Computed values

r²SCAN gives the (010) surface of CuAuS (space group Cmcm) a surface energy σ of 0.2 J m⁻².
r²SCAN predicts that a Mn2Co3Ga(001) slab (space group Cmmm) has a surface energy σ of 2.0 J m⁻².
r²SCAN+rVV10 predicts that a Bi2ScS4Br(001) slab (space group P21/m) has a surface energy σ of 0.2 J m⁻².
r²SCAN predicts that a SrBiVO5(01-1) slab (space group P-1) has a surface energy σ of 0.6 J m⁻².
r²SCAN gives a Ce3GeTe2(131) slab (space group C2/m) a surface energy σ of 0.6 J m⁻².
r²SCAN predicts that a KBa2Nb3O9(10-10) slab (space group P-3m1) has a surface energy σ of 1.3 J m⁻².
r²SCAN gives a NaLa5Mg4W4O24(001) slab (space group Cm) a surface energy σ of 0.9 J m⁻².
r²SCAN+U gives the (110) surface of K3MoF6 (space group Fm-3m) (remark: perhaps lowered by a distortion) a surface energy σ of 0.3 J m⁻².
r²SCAN gives a SrSc2S4(001) slab (space group Pnma) a surface energy σ of 0.8 J m⁻².
r²SCAN gives a Mg2Pd2Ga(11-3) slab (space group C2/c) a surface energy σ of 1.2 J m⁻².
r²SCAN+U+rVV10 gives a Li2Mn2Si2O7(100) slab (space group Ama2) a surface energy σ of 1.0 J m⁻².
r²SCAN gives a Nb4Fe4Si7(211) slab (space group I4/mmm) a surface energy σ of 2.3 J m⁻².
r²SCAN gives an ordered Hg0.5Cd0.5Se0.5S0.5(01-18) slab (space group R3m) a surface energy σ of 0.3 J m⁻².
r²SCAN gives a LuMgAg(11-21) slab (space group P-62m) a surface energy σ of 1.1 J m⁻².
r²SCAN predicts that a MgCuAs(013) slab (space group Pnma) has a surface energy σ of 0.8 J m⁻².
r²SCAN predicts that a PrMn2Si2(103) slab (space group I4/mmm) has a surface energy σ of 1.2 J m⁻².
r²SCAN predicts that the (111) surface of Na2ZrTeO6 (space group P21/c) has a surface energy σ of 1.4 J m⁻².
r²SCAN predicts that an Al11O15N(001) slab (space group P1) has a surface energy σ of 1.6 J m⁻².
r²SCAN predicts that the (11-22) surface of Ta2C (space group P-31m) has a surface energy σ of 3.2 J m⁻².
r²SCAN+rVV10 predicts that the (113) surface of La2MgSb4 (space group P-4m2) has a surface energy σ of 0.8 J m⁻².
r²SCAN+D4 predicts that a Sb4TeSe2(10-14) slab (space group R-3m) (remark: perhaps lowered by a distortion) has a surface energy σ of 0.4 J m⁻².
r²SCAN predicts that the (102) surface of BaPdGa6 (space group P4/mmm) has a surface energy σ of 0.9 J m⁻².
r²SCAN gives a V3Re(110) slab (space group Fm-3m) a surface energy σ of 3.1 J m⁻².
r²SCAN gives a Ca2Pd2Sn(100) slab (space group C2/c) a surface energy σ of 0.9 J m⁻².